1. a-InZnO (In:Zn = 2:1), In atom (bonded to 6 O at 2.10 to 2.23 Å), defect-free quenched configuration #3: r2SCAN with semicore states (remark: such values missed their lab check, which had only other elements; a learned potential made the glass) nuclear quadrupole interaction constant C_Q(¹¹⁵In) 191 MHz